Q: What does DFT-r2SCAN give for a Cl dopant on a F site (site 1 of 5) in sodium hafnium vanadium fluoride (NaHf$_{2}$VF$_{11}$) in C2/m (1 in 22) (remark: doubtful: two programs disagree under PBEsol)?
A: The substitution energy is 3.0 eV.

Q: What does HSEsol give for the (100) facet of Mg-Sn compound Mg$_{4}$Sn$_{3}$ in Immm (6.5 Å film)?
A: The work function is 3.9 eV.